{"compound": "BaGa2Po4", "space_group": "I422", "method": "PBEsol", "N(E) within ~0.4 eV of E_F [states/eV per atom]": 0.101, "highest zone-center phonon frequency of the computed cell [cm⁻¹]": 195.7}
{"compound": "MoNb2N3", "space_group": "P63/mmc", "method": "PBEsol", "N(E) within ~0.4 eV of E_F [states/eV per atom]": 0.367, "G_H [GPa]": 184.1, "Hill-averaged Young's modulus [GPa]": 470.0, "elastic tensor component C11 [GPa]": 623.8, "elastic tensor component C12 [GPa]": 224.0, "elastic tensor component C13 [GPa]": 203.0}
{"compound": "ordered Cd0.25Hg0.75Se", "space_group": "Pm-3m", "method": "r²SCAN", "N(E) within ~0.4 eV of E_F [states/eV per atom]": 0.354, "highest zone-center phonon frequency of the computed cell [cm⁻¹]": 157.7}
{"compound": "ordered WNbSi3.5Ge0.5", "space_group": "I4mm", "method": "HSE06", "N(E) within ~0.4 eV of E_F [states/eV per atom]": 0.193}